First-principles data

We ran HSE06 on the point defect V_B in cubic BN (F4̄3m, No. 216) (net spin 2 μB at charge -1 and 1 μB at charge -2) and found that its (2−/−) double acceptor level above the valence band is 2.86 eV and its (2−/−) double acceptor level below the conduction band is 2.93 eV.
When an O atom (bonded to 3 Ga; to 1 In and 2 Ga without the defect; 2.65 Å from the defect) at interstitial H (charge -1; as H on metal; nearest metals In at 1.7 Å, Ga at 2.7 Å, In at 2.8 Å, Ga at 2.8 Å and Ga at 3.4 Å) in amorphous In-Ga-O with In:Ga = 1:1 is calculated with LAK on r2SCAN geometries (remark: such values missed their lab check; a learned potential made the glass; usually not the lowest form at this charge; the sign means little, as η is near 1), the C_Q (e²qQ/h) of ¹⁷O is -4.29 MHz.
When an ordered monolayer of the carboxylic acid C8H8O2 (R-COOH → RCOO* + ½ H2, R = benzyl) on bare Au(111) surface (4.58 molecules per nm², 2 per cell) is calculated with r2SCAN+rVV10 on rev-vdW-DF2 geometries (remark: not checked against measurements; without the herringbone reconstruction), the monolayer formation energy per molecule from the uncoated substrate and the vapor (negative values favorable) is -0.22 eV and the Φ_bare is 5.29 eV.
We ran r2SCAN+rVV10 on Y in place of Hf at the 180° domain wall on (010) in polar orthorhombic (Pca21) Hf0.5Zr0.5O2 (with the tetragonal pattern kept and the polar layers in register, cations ordered in planes that alternate along c, at -1% biaxial strain across the polar axis, charge -1, defect at (0, 0, 0) of the non-polar parent's cell, one defect per 53 Å² of wall, wall moving with oxygen staying in its cation tetrahedron) (remark: not checked against measurements; the wall slides freely from some places; uncorrected for its images' field, which can attract the wall) and found that its Ea for domain-wall motion past the defect (overall, easy direction) is 0.349 eV and its highest overall energy barrier for domain-wall motion past the defect in the harder direction is 0.519 eV.